DFT results

Calculations on Tl₂MnVCl₆ (Fm3̄m) (element: V) with r²SCAN+U+V yield a mean r2SCAN linear-response U of 5.64 eV and a metal–ligand ⟨V⟩ (LR, r2SCAN) of 0.61 eV.